zinc-blende GeSi, interstitial Cr, ordered configuration, +1 charge state, 5 unpaired spins / HSE06 / nearest-neighbor Cr–Si distance (4 Si atoms) 2.51 Å / longitudinal force constant ΦL(Cr–Si) for the 4 Si atoms nearest to Cr 4.2 eV/Å² / nearest-neighbor Cr–Ge distance (6 Ge atoms) 2.81 Å / longitudinal force constant ΦL(Cr–Ge) for the 6 Ge atoms nearest to Cr 1.5 eV/Å²